Simulation summary

## a Ge dangling bond (backed by two Si and one Ge) with added O near the interface of SiO2 on relaxed Si0.5Ge0.5(001), 0.9 Å into the Si0.5Ge0.5 from interface 1
TASK results
remark: one site in one model; shallow levels aren't counted; a lower structure may be missing; the passivant also bonds to other atoms; its rebonding leaves an atom further out short of a bond
charge state with minimum formation energy at the Si0.5Ge0.5 VBM: 0.00 e
lowest-energy charge state with the Fermi level at the Si0.5Ge0.5 CBM: -1 e